Calculated properties

r²SCAN predicts that NaGaGe2O6 (C2/c) has an rms displacement u_rms of Na along [100] at T = 298 K of 0.132 Å, a Na rms displacement from equilibrium along b, ⟨u_b²⟩^(1/2), at 298 K of 0.099 Å, a square root of the c-axis mean-square displacement (MSD) of Na at 298 K of 0.118 Å, an rms displacement u_rms of Ga along [100] at T = 298 K of 0.069 Å, a Ga rms displacement from equilibrium along b, ⟨u_b²⟩^(1/2), at 298 K of 0.072 Å and a square root of the c-axis mean-square displacement (MSD) of Ga at 298 K of 0.069 Å.
r2SCAN+rVV10 gives K3PS4 (Pnma) an rms displacement u_rms of K along [100] at T = 298 K of 0.159 Å, a K rms displacement from equilibrium along b, ⟨u_b²⟩^(1/2), at 298 K of 0.182 Å, a square root of the c-axis mean-square displacement (MSD) of K at 298 K of 0.157 Å, an rms displacement u_rms of P along [100] at T = 298 K of 0.112 Å, a P rms displacement from equilibrium along b, ⟨u_b²⟩^(1/2), at 298 K of 0.121 Å and a square root of the c-axis mean-square displacement (MSD) of P at 298 K of 0.112 Å.